Formula; Symmetry; System; Functional; Density of states within about 0.4 eV of the Fermi energy [states/eV per atom]
AsLaORh; P4/nmm, No. 129; neutral vacant La site (Va_La), 32-atom supercell; r2SCAN; 0.364